{"formula": "EuCu2Sn2", "sg": "C2/m", "xc": "DFT (r2SCAN)", "mean Bader basin volume (Eu) [Å³]": 21.1, "mean Bader basin volume (Cu) [Å³]": 16.5, "mean Bader basin volume (Sn) [Å³]": 26.8}
{"formula": "rhombohedral Bi", "sg": "R-3m", "xc": "r²SCAN+rVV10", "mean Bader basin volume (Bi) [Å³]": 35.5}